Computed values

formula & symmetry & functional & formation enthalpy [eV per atom] \\
\hline
hexagonal gold beryllium arsenide (AuBeAs) & P6$_3$mc & BEEF-vdW & 0.06 \\